Calculated properties

With r2SCAN+rVV10, we obtain for the reaction O-As(OEt)2* + Sb(SiMe3)3 → O-As(OEt)(Sb(SiMe3)2)* + SiMe3(OEt) (ligand swap with a co-reactant; following O-H* + As(OEt)3 → O-As(OEt)2* + EtOH; the grafted As is bonded to one O of the surface) on OH-terminated α-cristobalite SiO2(101), 4.9 single SiOH/nm² (lateral cell area of 1.63 nm²) a ZPE shift of the forward reaction barrier, from the adsorbed state of -0.03 eV, a zero-point vibrational energy (ZPVE) correction to the TS energy, relative to the separated reactants of -0.02 eV, a ZPE contribution to the adsorption energy of the precursor state before reaction of 0.00 eV and a zero-point energy correction to the reaction energy from the separated reactants to the separated products of 0.01 eV.

With HISS, we obtain for a chromium-for-titanium substitution in tetragonal SrTiO3 in I4/mcm (M_tot = 2 μ_B at q = 0, M_tot = 3 μ_B at q = -1) (remark: depends on the cell's size; may include a distortion of the host itself; such values missed their lab check) a vertical emission energy for radiative electron capture at charge state 0 of 1.33 eV, a vertical electron photoionization energy of the defect in charge state -1 of 3.84 eV, a vertical optical emission energy, defect to valence band, charge -1 before capture of 0.22 eV and a vertical excitation energy from the VBM to the defect level, initial charge state 0 of 2.72 eV.